We ran HSE06+D3 on PtAsSe (Pbcn) and found that its calculated energy gap is 1.76 eV.
We ran r2SCAN+U on the (001) surface of Ba2Mn(AsO4)2 (P21/c) and found that its surface energy σ is 0.58 J m-2.
When a tetragonal Rh3CuZn4(100) slab (I4/mmm) is calculated with the study of adsorption in HSE06 (starting from r2SCAN's structures), the ΔE_ads(CO) at the HSE06 level is -2.036 eV.
We ran r²SCAN on Y16RuW7O48 (P1) (remark: the magnetic order is undecided) and found that its total magnetic moment per atom is 0.03 Bohr magnetons per atom.